Computed values

We ran DFT (r2SCAN) on arsenic substituting for nitrogen (As_N) in β-silicon nitride (6h N site, charge -2, As relaxed off the site) and found that its on-site force constant of As along the softest direction is 7.4 eV/Å², its on-site IFC of As (intermediate axis) is 21.4 eV/Å² and its on-site force constant of As along the stiffest direction is 30.8 eV/Å².